According to PBEsol, Au substituting for Pt in PtAg3 in Pm-3m (1 in 8) has a substitution energy E_sub of -0.4 eV. According to r2SCAN, P at the Bi position (PBi) (site 1 of 2) in monoclinic Sc4AsSbBi2 in #10 (substitution level 1/8) has a substitution energy E_sub of -0.9 eV.